a-InGaZnO$_{4}$ cooled at a rate of 270 × 10¹² K/s, Zn atom (bonded to 4 O at 1.87 to 2.12 Å), defect-free, melt-quenched sample 5
functional: LAK on r2SCAN geometries
remark: such values missed their lab check; a learned potential made the glass
⁶⁷Zn C_Q: 31.1 MHz